First-principles data

Formula & Case & Theory & Remark & First product's Hirshfeld charge on nickel [e] \\
\hline
gas-phase reaction Ni(tmeda)Cl$_{2}$ + OH → Ni(CH$_{3}$N(CH$_{2}$)CH$_{2}$CH$_{2}$N(CH$_{3}$)CH$_{3}$)Cl$_{2}$ + H$_{2}$O & tmeda: tetramethylethylenediamine & ωB97X-D3(BJ) & spin-contaminated & 0.20 \\